## CuAu (space group Pmma), (100) surface plane
DFT-r2SCAN results
surface energy: 1.10 J/m²

## Hf2N2Te (space group P42/mmc)
r2SCAN, harmonic results
lowest optical phonon at Γ (negative if imaginary) by r2SCAN: 19 cm⁻¹
highest phonon at Γ without the LO shift by r2SCAN: 706 cm⁻¹
lowest phonon among the waves that double the cell (negative if imaginary) by r2SCAN: -21 cm⁻¹
most imaginary phonon (negative, or 0 if there is none) by r2SCAN: -21 cm⁻¹
top of the phonon spectrum by r2SCAN: 809 cm⁻¹

## TiVMoN₃ (space group R3), (213̄1) surface plane
DFT-PBEsol results
surface energy: 3.30 J/m²

## LaSbI₆ (space group P1)
DFT-HSE06 results
calculated least direct gap: 2.96 eV
calculated band gap with spin-orbit coupling: 2.53 eV

## thallium indium disulfide-III (space group P6₃/mmc), Cd_In center
the study of a defect (r2SCAN+rVV10, against HSE06's band edges) results
defect's formation energy in mid-gap, under the growth that favours it: 0.12 eV

## CuVMo₃S₈ (space group Pnnm)
DFT-HSE06 results
calculated band gap: 1.06 eV

## LiMg₂AlV₄O₈ (space group I4/mmm)
r2SCAN+U results
volume: 9.6 Å³ per atom

## AlAs (space group Pbam)
r2SCAN+rVV10 results
bulk modulus: 71 GPa
observed: AlAs (zincblende, F-43m): bulk modulus 77 GPa